Simulation summary

barium molybdenum fluoride (BaMoF<sub>6</sub>) (R-3m, no. 166), (11-20)-oriented surface, 7.5 Å film | BEEF-vdW | maximum site-projected spin moment: 1.700 μB
potassium scandium sulfide (KScS<sub>2</sub>) (R-3m, no. 166), (11-20)-oriented surface, 5.7 Å film | DFT-HSE06 | CBM depth below vacuum: 2.3 eV
niobium telluride (Nb<sub>5</sub>Te<sub>4</sub>) (I4/m, no. 87), (101)-oriented surface, 13.7 Å film | DFT-HSE06 | density of states within about 0.2 eV of the Fermi energy: 0.386 states/eV per atom
NiAs-type nickel polonide, (10-10)-oriented surface, 3.6 Å film | DFT-HSE06 | density of states within about 0.2 eV of the Fermi energy: 0.435 states/eV per atom
SnGe3Se8 (C2), neutral Ge vacancy (site 1 of 2), 36-atom cell, from the pure elements | DFT (LDA) (remark: doubtful: it relaxed to a cell whose proportions differ from the given one's by over 8%) | energy of formation: 2.4 eV
titanium tantalum aluminum carbide (Ti<sub>2</sub>TaAlC<sub>2</sub>) (P-3m1, no. 164), N<sub>C</sub> (next to 3 Ta and 3 Ti), 1 in 16 | DFT-PBEsol | density of states within about 0.4 eV of the Fermi energy: 0.336 states/eV per atom
indium selenide (InSe<sub>2</sub>), Se<sub>In</sub><sup>0</sup> in a sheet, 24-atom cell | DFT-r2SCAN (remark: doubtful) | E<sub>vac</sub> − E<sub>F</sub>: 5.9 eV
Sc2Pd (Fd-3m), Hf substituting for Sc (14-fold site), 1 in 16 | DFT (LDA) (remark: doubtful: it includes the strain energy of another functional's geometry) | substitutional energy: 0.4 eV
rubidium silver oxide (RbAgO<sub>2</sub>) (C2/c, no. 15), (100)-oriented surface, 6.5 Å film | MACE-MPA-0+D3(BJ) (machine-learned potential) | surface energy: 0.3 J/m^2
C<sub>8</sub>N<sub>4</sub>H<sub>24</sub>BrCl (P2<sub>1</sub>, no. 4) | DFT (LDA) (remark: doubtful: it includes the strain energy of another functional's geometry) | E<sub>form</sub>: -0.4 eV atom⁻¹
Ta3GeN (Cmcm), neutral Ta vacancy (17-fold site), 30-atom cell | DFT-PBEsol | density of states within about 0.4 eV of the Fermi energy: 0.472 states/eV per atom
barium disulfide (C2/c, no. 15), Se<sub>S</sub>, 1 in 16 | PBEsol+D3 (remark: doubtful: it includes the strain energy of another functional's geometry) | substitutional energy: 0.6 eV
titanium vanadium indium carbide (TiVInC) (P6<sub>3</sub>mc, no. 186) | DFT-HSE06 | calculated energy band gap: 0.0 eV
copper zinc germanide (Cu<sub>6</sub>Zn<sub>5</sub>Ge) (P2/m, no. 10), (001)-oriented surface, 19.1 Å film | DFT (LDA) | E<sub>vac</sub> − E<sub>F</sub>: 5.0 eV
MgZnO2 (Cmmm), F substituting for O (site 3 of 4), 1 in 12 | DFT-PBEsol | calculated maximum bandgap in the neighbourhood of the Fermi energy: 1.282 eV | calculated energy gap between occupied and unoccupied states: 0.000 eV; vs measured: Mg0.5Zn0.5O (alloy): band gap 4.5 eV (film)
AcScTeO<sub>6</sub> (P312, no. 149), Vac<sub>O</sub><sup>0</sup>, 27-atom cell | DFT-PBEsol | calculated maximum bandgap in the neighbourhood of the Fermi energy: 2.309 eV | calculated energy gap between occupied and unoccupied states: 2.309 eV